DFT results

Within r2SCAN meta-GGA, tetragonal SrLaNb2O6 (I-42m, no. 121) is found to have a calculated band gap Eg of 0.00 eV.

Within DFT (PBEsol), VFe2Si (Fm-3m) (at 7.5 GPa) is found to have a calculated band gap Eg of 0.00 eV.

orthorhombic PbLaAgSeTe2 (Cmcm, no. 63) was studied in HSE06 hybrid DFT, where its calculated band gap Eg equals 1.62 eV.

Within r2SCAN meta-GGA, hexagonal BaMg3 (P63/mmc, no. 194) is found to have a calculated band gap Eg of 0.00 eV.